At the rev-vdW-DF2 level, the reaction SiCl2SiCl3* → SiCl3* + SiCl2* on Si-terminated C54-TiSi2(111) precovered with 8.8 Si per nm² (1.36 nm² surface supercell) (remark: not checked against measurements) shows a reaction energy (each species adsorbed separately) of -0.26 eV. According to optB88-vdW//rev-vdW-DF2, the elementary step AlH$_2$Cl* → AlH$_2$* + Cl* at the Al/Ni-terminated (110) surface of NiAl (remark: this method puts whole depositions too far uphill) has a reaction energy (each species adsorbed separately) of 0.52 eV. At the r2SCAN+rVV10//rev-vdW-DF2 level, the reaction Ti(CH3CH(CH3)O)4* → Ti(CH3CH(CH3)O)3* + CH3CH(CH3)O* on Al-terminated Al3Ti(110) (remark: this method puts whole depositions too far uphill) shows a reaction energy (each species adsorbed separately) of 0.19 eV. At the RPBE//r2SCAN+rVV10 level, the reaction imidazole → C3H3N2* + H* (by C-H scission) on bare (110) face of tungsten (1.13 nm² surface unit cell) (remark: not checked against measurements) shows a reaction energy (from the separated reactants to the adsorbed products, with the surface annealed) of -1.33 eV. According to RPBE//rev-vdW-DF2, C$_2$H$_2$* → 2 CH* on C-precovered Ir(111) (3.9 C/nm²) (1.03 nm² surface supercell) (remark: not checked against measurements; the search may have missed a lower arrangement of the layer) has a reaction energy (each species adsorbed separately) of -0.23 eV. According to optB88-vdW//rev-vdW-DF2, the reaction cymene* → cyclo[C(CH(CH3)2)CHCHC(CH2)CHCH]* + H* on Ru(0001) (cymene: p-cymene) (remark: not checked against measurements) has a reaction energy (each species adsorbed separately) of -0.52 eV. At the r2SCAN+rVV10//rev-vdW-DF2 level, the surface step NH$_3$* + F* ⟶ NH$_2$* + HF* on NbSi$_2$(10$\bar{1}$2) terminated by Si (remark: not checked against measurements) shows a reaction energy (each species adsorbed separately) of 0.75 eV. According to RPBE//r2SCAN+rVV10, the reaction aniline → C6H6N* + H* (by C-H scission) on bare (0001) face of cobalt (0.84 nm² surface unit cell) (remark: not checked against measurements) has a reaction energy (from the separated reactants to the adsorbed products) of 0.91 eV. At the rev-vdW-DF2 level, the elementary step B2* → 2B* on the Mo(110) surface (remark: not checked against measurements) shows a reaction energy (each species adsorbed separately) of 0.30 eV. According to optB88-vdW//rev-vdW-DF2, CHCHC* → CHC* + CH* on Rh(111) precovered with 4.0 N atoms/nm² (1.01 nm² surface supercell) (remark: not checked against measurements) has a reaction energy (each species adsorbed separately) of 0.29 eV. At the RPBE//rev-vdW-DF2 level, the elementary step CH$_3$NH$_2$* → CH$_2$NH$_2$* + H* at the Ni/Si-terminated (111) surface of NiSi (remark: not checked against measurements) shows a reaction energy (each species adsorbed separately) of -0.11 eV. At the HSE06-D3(BJ)//r2SCAN+rVV10 level, the reaction O-H* + SiMe3(NMe2) → O-SiMe3* + HNMe2 (first ligand exchange) on hydroxylated anatase TiO$_2$(001) (4.7 terminal OH nm⁻²) (surface cell area 1.28 nm²) (remark: not checked against measurements) shows a reaction energy (from the separated reactants to the separated products) of -1.17 eV, a reaction energy (from the separated reactants to the adsorbed products, before desorption) of -1.61 eV and a desorption energy of the gaseous product of 0.44 eV. At the RPBE//rev-vdW-DF2 level, the reaction Si3H8* → SiH3SiH2* + SiH3* on Si-terminated IrSi(011) (axes b < a < c) (remark: not checked against measurements; an adsorbate has partly split) shows a reaction energy (each species adsorbed separately) of -2.69 eV. At the HSE06-D3(BJ)//r2SCAN+rVV10 level, the reaction O-H* + HfCp2Me2 → O-Hf(C5H5)Me2* + CpH (HfCp2Me2 = bis(cyclopentadienyl)dimethylhafnium) on amorphous SiO$_2$ with 4.1 OH per 100 Å² of surface (1.45 nm² surface unit cell) (remark: not checked against measurements; one patch of a glass that a learned potential made; the slab has a lower form) shows a reaction energy (from the separated reactants to the adsorbed products) of -1.06 eV, a reaction energy (from the separated reactants to the separated products) of -0.63 eV and a desorption energy of the gaseous product of 0.43 eV. At the optB88-vdW//rev-vdW-DF2 level, SiIN(CH$_3$)$_2$* → N(CH$_3$)$_2$* + SiI* on the Si-terminated (10$\bar{1}$1) surface of hexagonal MoSi$_2$ (remark: not checked against measurements) shows a reaction energy (each species adsorbed separately) of -0.04 eV. According to RPBE//r2SCAN+rVV10, the reaction SiH2(g) + H* → SiH3* (insertion in a surface bond) at a surface Si atom on H-covered Si0.5Ge0.5(001)-2×1, strained to the lattice of Si (−2.0%) (2.36 nm² cell) (remark: not checked against measurements; a structure isn't fully relaxed; one random arrangement of the alloy) has a reaction energy (from the separated reactants to the product) of -2.47 eV. According to HSE06-D3(BJ)//r2SCAN+rVV10, the reaction N-H* + MoO2Cl2 → N-MoO2Cl* + HCl at a full inhibitor layer of butyltrihydroxysilane (bound by Si(nBu)(OH)3 + NH2* → SiC4H11O3* + NH3; 3.4 per nm²) on amorphous Si$_3$N$_4$ surface with 4.3 NH$_2$ nm⁻² and 4.3 NH nm⁻² (1.16 nm² surface unit cell) (remark: not checked against measurements; its edge-sharing tetrahedra may be unusually reactive; one patch of a glass that a learned potential made; other bonds change too; the separated products may be too high; the slab has a lower form) has a reaction energy (from the separated reactants to the separated products) of 1.28 eV. At the rev-vdW-DF2 level, the reaction CNH* → CN* + H* on Si-terminated NiSi2(111) (remark: not checked against measurements) shows a reaction energy (each species adsorbed separately) of -0.31 eV. At the rev-vdW-DF2 level, *AlH(CH$_3$)I → *Al(CH$_3$)I + *H on Al$_3$Ta(110) (Al-terminated) (remark: this method puts whole depositions too far uphill) shows a reaction energy (each species adsorbed separately) of 0.63 eV. At the rev-vdW-DF2 level, Al(CH$_3$)$_3$I* → Al(CH$_3$)$_3$* + I* on Cu(111) (remark: this method puts whole depositions too far uphill; an adsorbate has partly split) shows a reaction energy (each species adsorbed separately) of -0.28 eV. At the rev-vdW-DF2 level, SiH$_3$Cl* → SiH$_2$Cl* + H* on the Si-terminated tetragonal WSi$_2$(112) surface (remark: not checked against measurements) shows a reaction energy (each species adsorbed separately) of -1.18 eV. According to optB88-vdW//rev-vdW-DF2, the elementary step Al(CH$_3$)$_2$Cl$_2$* + RuCl(CO)$_3$* → Ru(CH$_3$)Cl(CO)$_3$* + Al(CH$_3$)Cl$_2$* on Al-terminated RuAl(100) (remark: this method puts whole depositions too far uphill) has a reaction energy (each species adsorbed separately) of 0.56 eV. At the r2SCAN+rVV10//rev-vdW-DF2 level, the decomposition of adsorbed cyclo[CH(SiCl$_3$)CHCHCHCH] to adsorbed cyclo[CH(SiCl$_2$)CHCHCHCH] and adsorbed Cl on Si-terminated RhSi(011) (MnP structure type, cell axes b < a < c) (remark: not checked against measurements) shows a reaction energy (each species adsorbed separately) of -1.73 eV. According to PBE0-D3(BJ) on r2SCAN+rVV10 geometries, the reaction Al-O + NH3 → Al-NH2 + H-O of one molecule with one Al-O bond in amorphous Al2O3 (at one 1.91 Å bond picked as typical, with the attacked Al bonded to 5 O, and the leaving O to 4 Al at angles of 91°, 92° and 156° to the bond) (remark: the same calculation in r2SCAN+rVV10 missed its lab check on reaction energies; a learned potential made the glass; other bonds change too; the search is unsure in glasses with a metal; the attacked bond doesn't fully break) has a reaction energy (from the free gas and the empty glass, negative if favourable) of 2.00 eV.